gaseous AsCl2(OiPr), name: dichloro(isopropoxy)arsine; ωB97X-D3(BJ); As partial atomic charge (Hirshfeld): 0.41 e; Hirshfeld charge per Cl atom: -0.15 e; Hirshfeld charge q(OiPr): -0.11 e